At the r2SCAN meta-GGA level, CaW2O6 [P4/mmm] shows a ρ of 7.25 g/cm3, an E_coh of 6.44 eV per atom and a DOS at the Fermi level of 0.27 per eV per atom. According to r2SCAN+rVV10, AsIn3P3Tl [Pmm2, #25] has a ρ of 5.61 g/cm3, an E_hull (compound itself excluded from the hull) of 51 meV/atom and an E_coh of 3.23 eV per atom. According to r2SCAN meta-GGA, RbCd(CO3)F [P-6] has a ρ of 4.29 g/cm3 and an E_coh of 4.62 eV per atom. At the DFT (PBEsol) level, NbSb2Ti3 [P-4m2, #115] shows a ρ of 7.18 g/cm3 and a DOS at the Fermi level of 0.84 per eV per atom. At the r2SCAN meta-GGA level, CsCu3O2 [P-3m1, #164] shows a ρ of 4.68 g/cm3, an E_hull (compound itself excluded from the hull) of -15 meV/atom and an E_coh of 3.83 eV per atom. According to r2SCAN meta-GGA, As4BaCu8 [I4/m, #87] has a ρ of 7.33 g/cm3, an E_hull (compound itself excluded from the hull) of -19 meV/atom, an E_coh of 3.71 eV per atom and a DOS at the Fermi level of 0.29 per eV per atom. According to DFT (PBEsol), IrSiTh [P63/mmc, #194] has a ρ of 12.40 g/cm3 and a DOS at the Fermi level of 0.83 per eV per atom. At the r2SCAN meta-GGA level, H6LiRhSr2 [Fm-3m, #225] shows a ρ of 4.29 g/cm3, an E_coh of 3.04 eV per atom and a DOS at the Fermi level of 0.13 per eV per atom. At the r2SCAN meta-GGA level, K2AgSbS3 [P213] shows a ρ of 3.38 g/cm3, an E_hull (compound itself excluded from the hull) of 25 meV/atom and an E_coh of 3.13 eV per atom. According to r2SCAN+rVV10, Rb2Pt3S4 [Fmmm] has a ρ of 6.68 g/cm3, an E_hull (compound itself excluded from the hull) of 16 meV/atom and an E_coh of 4.42 eV per atom. According to optB86b-vdW, CaI4Sn [Pmm2, #25] has a ρ of 4.50 g/cm3 and an E_hull (compound itself excluded from the hull) of 56 meV/atom. According to r2SCAN meta-GGA, Al8Ca3Li [P-4m2, #115] has a ρ of 2.31 g/cm3, an E_hull (compound itself excluded from the hull) of 26 meV/atom, an E_coh of 3.32 eV per atom and a DOS at the Fermi level of 0.52 per eV per atom. At the r2SCAN+rVV10 level, Bi4KLi2Na2 [I4mm, #107] shows a ρ of 6.49 g/cm3, an E_hull (compound itself excluded from the hull) of 33 meV/atom, an E_coh of 2.29 eV per atom and a DOS at the Fermi level of 0.26 per eV per atom. At the r2SCAN+rVV10 level, S28Ti9Zr5 [P2/m, #10] shows a ρ of 3.43 g/cm3, an E_hull (compound itself excluded from the hull) of 17 meV/atom and an E_coh of 5.41 eV per atom. At the r2SCAN+rVV10 level, NiPRb2 [P-3m1, #164] shows a ρ of 3.58 g/cm3, an E_hull (compound itself excluded from the hull) of 61 meV/atom, an E_coh of 2.85 eV per atom and a DOS at the Fermi level of 0.34 per eV per atom. At the r2SCAN meta-GGA level, Au3Na2Sn [R-3m, #166] shows a ρ of 9.79 g/cm3, an E_hull (compound itself excluded from the hull) of 34 meV/atom, an E_coh of 2.97 eV per atom and a DOS at the Fermi level of 0.25 per eV per atom. At the r2SCAN meta-GGA level, LiS2Sc [R-3m, #166] shows a ρ of 2.69 g/cm3, an E_hull (compound itself excluded from the hull) of -84 meV/atom and an E_coh of 4.90 eV per atom. According to r2SCAN meta-GGA, CsO4RbSe [P-3m1, #164] has a ρ of 3.84 g/cm3, an E_hull (compound itself excluded from the hull) of 36 meV/atom and an E_coh of 3.71 eV per atom. According to r2SCAN+rVV10, KPb2SbTe4 [C2/m, #12] has a ρ of 6.47 g/cm3, an E_hull (compound itself excluded from the hull) of 11 meV/atom and an E_coh of 3.03 eV per atom. According to r2SCAN meta-GGA, B2NiSc2 [P-6m2, #187] has a ρ of 4.47 g/cm3, an E_coh of 5.55 eV per atom and a DOS at the Fermi level of 0.47 per eV per atom. At the r2SCAN+rVV10 level, Ga2MgTe4 [I-4, #82] shows a ρ of 5.01 g/cm3, an E_hull (compound itself excluded from the hull) of -5 meV/atom and an E_coh of 3.13 eV per atom. At the r2SCAN meta-GGA level, CN2TaZr2 [R3m, #160] shows a ρ of 9.35 g/cm3, an E_coh of 7.42 eV per atom and a DOS at the Fermi level of 0.24 per eV per atom. According to r2SCAN meta-GGA, H2Hf2Pd [I4/mmm, #139] has a ρ of 12.38 g/cm3, an E_hull (compound itself excluded from the hull) of 52 meV/atom and a DOS at the Fermi level of 0.73 per eV per atom. At the r2SCAN meta-GGA level, NiAs-type NiPo shows a ρ of 11.01 g/cm3, an E_hull (compound itself excluded from the hull) of 102 meV/atom, an E_coh of 3.37 eV per atom and a DOS at the Fermi level of 0.60 per eV per atom. At the r2SCAN meta-GGA level, Ca2O6PdTi [P21/c, #14] shows a ρ of 4.88 g/cm3, an E_hull (compound itself excluded from the hull) of 19 meV/atom and an E_coh of 5.55 eV per atom. At the r2SCAN meta-GGA level, O-form O5P2 shows a ρ of 2.66 g/cm3, an E_hull (compound itself excluded from the hull) of 7 meV/atom and an E_coh of 5.11 eV per atom. Experiment gives it a density of 2.7 g/cm³ (orthorhombic). Experiment gives P4O10 (phase not stated) a cohesive energy of 6734.3 kJ/mol (enthalpy of atomisation at 298.15 K). At the r2SCAN meta-GGA level, CCdO6Re [P-1, #2] shows a ρ of 4.23 g/cm3 and an E_coh of 5.23 eV per atom. At the r2SCAN meta-GGA level, Ba4BiGa3NaZn2 [P-6m2, #187] shows a ρ of 5.62 g/cm3, an E_coh of 2.61 eV per atom and a DOS at the Fermi level of 0.206 per eV per atom. According to r2SCAN+U, rutile MnF2 [P42/mnm] has a ρ of 3.89 g/cm3 and an E_hull (compound itself excluded from the hull) of -209 meV/atom. In experiments on MnF2 (P42/mnm), the density is 3.98 g/cm³ (given as specific gravity). According to r2SCAN meta-GGA, OsSc6Te2 [P-62m, #189] has a ρ of 5.94 g/cm3, an E_hull (compound itself excluded from the hull) of -12 meV/atom, an E_coh of 4.88 eV per atom and a DOS at the Fermi level of 0.85 per eV per atom. At the r2SCAN meta-GGA level, Pt5GaP [P4/mmm] shows a ρ of 16.94 g/cm3, an E_hull (compound itself excluded from the hull) of -15 meV/atom, an E_coh of 5.44 eV per atom and a DOS at the Fermi level of 0.14 per eV per atom. At the DFT (PBEsol) level, CaPaPt2P2 [P-3m1] shows a ρ of 10.51 g/cm3 and a DOS at the Fermi level of 0.82 per eV per atom.